Relaxed structures from a DFT study of the reaction CuI* → Cu* + I* on Al-terminated θ-CuAl2(001) precovered with 3.4 CH3CH(CH2)CH3 per nm²

They can include metastable forms and reference structures, such as a clean host or a free molecule. Learned potentials proposed many of the starting structures, and made any amorphous part.

A slab (Al64C20Cu24H45), relaxed in rev-vdW-DF2 with the first 48 atoms held:
153
Lattice="12.0884 0 0 0 12.0884 0 0 0 25" pbc="T T F"
Al 3.979 0.957 6
Al 10.023 0.957 6
Al 0.957 2.065 6
Al 7.001 2.065 6
Al 5.088 3.979 6
Al 11.132 3.979 6
Al 2.065 5.088 6
Al 8.11 5.088 6
Al 3.979 7.001 6
Al 10.023 7.001 6
Al 0.957 8.11 6
Al 7.001 8.11 6
Al 5.088 10.023 6
Al 11.132 10.023 6
Al 2.065 11.132 6
Al 8.11 11.132 6
Cu 0 0 7.218
Cu 6.044 0 7.218
Cu 3.022 3.022 7.218
Cu 9.066 3.022 7.218
Cu 0 6.044 7.218
Cu 6.044 6.044 7.218
Cu 3.022 9.066 7.218
Cu 9.066 9.066 7.218
Al 2.065 0.957 8.435
Al 8.11 0.957 8.435
Al 5.088 2.065 8.435
Al 11.132 2.065 8.435
Al 0.957 3.979 8.435
Al 7.001 3.979 8.435
Al 3.979 5.088 8.435
Al 10.023 5.088 8.435
Al 2.065 7.001 8.435
Al 8.11 7.001 8.435
Al 5.088 8.11 8.435
Al 11.132 8.11 8.435
Al 0.957 10.023 8.435
Al 7.001 10.023 8.435
Al 3.979 11.132 8.435
Al 10.023 11.132 8.435
Cu 0 0 9.653
Cu 6.044 0 9.653
Cu 3.022 3.022 9.653
Cu 9.066 3.022 9.653
Cu 0 6.044 9.653
Cu 6.044 6.044 9.653
Cu 3.022 9.066 9.653
Cu 9.066 9.066 9.653
Al 10.018 0.933 10.824
Al 0.946 2.098 10.777
Al 6.976 2.067 10.75
Al 5.101 3.953 10.755
Al 11.152 3.985 10.776
Al 8.106 5.092 10.85
Al 3.994 7.018 10.827
Al 0.948 8.153 10.759
Al 5.126 9.99 10.831
Al 11.144 10.018 10.755
Al 4.011 0.978 10.887
Al 2.056 5.081 10.868
Al 10.024 7.013 10.86
Al 6.982 8.123 10.855
Al 2.071 11.122 10.881
Al 8.078 11.098 10.855
Cu 0.031 0.007 12.127
Cu 3.011 3.022 12.139
Cu 9.074 3.041 12.105
Cu 0.007 6.045 12.128
Cu 6.045 6.049 12.144
Cu 3.046 9.077 12.142
Cu 9.032 9.071 12.161
Cu 6.07 12.082 12.173
Al 8.206 0.993 13.046
Al 11.309 2.274 12.998
Al 6.78 3.717 12.991
Al 3.946 5.066 13.031
Al 11.338 8.335 12.997
Al 3.953 11.181 13.042
Al 2.072 0.966 13.077
Al 10.053 5.08 13.138
Al 8.183 6.906 13.092
Al 2.038 7.004 13.052
Al 10.115 11.148 13.088
Al 1.13 4.178 13.532
Al 4.67 7.674 13.509
Al 4.826 1.812 13.618
Al 1.163 10.234 13.563
Al 7.481 10.479 13.577
H 11.847 0.279 15.482
C 1.242 4.197 15.543
H 0.2 6.764 15.549
C 4.892 8.087 15.453
H 8.93 8.335 15.544
C 4.691 2.091 15.611
H 4.401 3.158 15.638
H 11.177 4.5 15.593
H 5.048 5.332 15.631
H 4.52 9.122 15.572
C 1.442 10.148 15.556
C 7.324 10.635 15.572
H 5.968 8.11 15.697
H 1.757 9.096 15.707
H 7.085 11.711 15.68
H 1.411 3.13 15.781
H 2.127 4.742 15.917
H 2.299 10.769 15.861
H 4.52 11.423 15.938
H 2.79 1.145 16.015
H 5.726 2.061 16.009
H 11.441 9.935 16.038
H 6.447 10.1 15.963
H 9.445 10.756 15.951
H 3.156 6.944 16.081
C 12.059 4.7 16.248
C 8.552 10.303 16.429
C 3.76 1.294 16.535
C 0.028 6.209 16.488
C 4.176 7.165 16.456
C 8.79 8.797 16.537
C 0.237 10.458 16.454
C 12.022 11.958 16.492
C 4.925 5.841 16.603
H 0.785 0.42 16.928
H 11.18 6.584 16.931
C 4.344 12.011 16.855
H 5.939 6.017 17.003
H 7.931 8.302 17.022
H 11.133 0.09 17.104
H 9.687 8.574 17.137
H 0.854 6.453 17.177
H 4.407 5.15 17.285
H 5.316 0.031 17.364
H 11.701 2.87 17.386
H 3.681 11.425 17.512
H 3.019 3.034 17.638
C 11.8 3.952 17.561
H 3.46 8.786 17.735
C 3.477 2.055 17.837
C 4.031 7.85 17.82
C 8.416 10.923 17.826
H 8.309 12.017 17.766
H 0.637 8.846 17.881
C 0.454 9.931 17.879
H 10.877 4.307 18.049
H 5.023 8.094 18.236
H 0.548 4.105 18.262
H 1.329 10.421 18.34
H 7.524 10.524 18.336
H 4.416 2.224 18.392
H 2.796 1.487 18.493
H 3.513 7.197 18.543
H 11.67 10.133 18.522
H 9.293 10.699 18.454
